Computed values

Calculations on Ti₂SiAsTe₂ [P4̄m2] with r²SCAN-L (remark: doubtful: it includes the strain energy of another functional's geometry) yield a ΔEf of -0.6 eV/atom. With GGA-PBEsol, we obtain for Zn₂GeSiAs₄ [I4̄] a C33 of 107.7 GPa, a C44 of 54.70 GPa, a ν_VRH of 0.255, a longitudinal wave velocity of the polycrystalline aggregate of 5.031 km/s, a vt (polycrystal) of 2.886 km/s and a Debye temperature ΘD from the average sound velocity of 341.1 K. Calculations on a neutral scandium vacancy (6-fold site) in Cu₂Sc₃CsTe₆ [C2/m] (36-atom simulation cell, with respect to the elemental phases) with SCAN+rVV10 (remark: doubtful: it includes the strain energy of another functional's geometry) yield an E_form of 4.8 eV. With HSE06 hybrid DFT, we obtain for an indium substitutional on silver in Cu₂Ag [Fd3̄m] (on 1 of 8 sublattice sites) (remark: doubtful: it includes the strain energy of another functional's geometry) a ΔE_sub of -0.3 eV. With GGA-PBEsol, we obtain for the (010) facet of MoZr₃C₂N₂ [Cm] (8.0 Å thick) a work function φ of 3.2 eV. Calculations on a neutral ruthenium antisite on the tantalum site in RuW₂Ta₂ [I4/mmm] (25 atoms per supercell) with rMS-RPBEl yield a density of states within about 0.4 eV of the Fermi energy of 0.655 states/eV per atom. With HSE06 hybrid DFT, we obtain for Ge5Sb3 [Pm-3m] a ΔEf of 0.3 eV/atom. Calculations on a neutral niobium antisite on the lanthanum site in NbLaBa₂O₆ [P2₁/c] (40-atom simulation cell, with respect to the elemental phases) with GGA-PBEsol yield an E_form of 2.8 eV. Calculations on a neutral platinum vacancy (site 1 of 5) in Ag₇Pt₅ [Pm] (Ag-rich limit, 36-atom supercell) with r2SCAN meta-GGA yield an E_form of 1.4 eV. With r²SCAN+rVV10, we obtain for an aluminum substitutional on tin (next to 4 S and 2 Se) in Sn₂Hf₂S₇Se [Pm] (on 1 of 4 sublattice sites) a ΔE_sub of -0.7 eV. With DFT-LDA, we obtain for TiRuPtAl [P4mm] a density of states within about 0.2 eV of the Fermi energy of 0.580 states/eV per atom and an average band velocity magnitude at EF of 3.161 10⁵ m/s. Calculations on the (112̄0) facet of AlCo₃ [P6̄m2] (6.4 Å thick) with WC (remark: doubtful: it includes the strain energy of another functional's geometry) yield a surface energy σ of 2.7 J/m².